First-principles data

Crystal  Symmetry  System  Method  Result
Nb3MoRu5Co3  #25  -1% uniaxial deformation along [001]  revTPSS  DOS near EF (about ±0.4 eV) 1.042 states/eV per atom; energy relative to the unstrained structure 0.944 meV atom⁻¹; stress along the uniaxial loading direction (positive for tension) -2.022 GPa
Mg3Cd3S5Se  P3m1  +2.25% shear strain between [1-100] and [11-20]  PBE  mean nearest-neighbor separation 2.515 Å; distance from magnesium to the closest atom in its first coordination shell 2.461 Å; distance from magnesium to the furthest atom in its first coordination sphere 2.598 Å